C vacancy with 2 N in place of 2 Si beside it near the interface of SiO2 on the polar faces of 4H-SiC, 3.8 Å inside 4H-SiC from interface 1, SiO2/4H-SiC on the (0001) Si face by HSE06 (remark: one site in one model; the defect moves or rebonds away from this site; this method missed its lab check) -> A_iso(C-13) at the site of maximum spin density, q = -3 115.6 MHz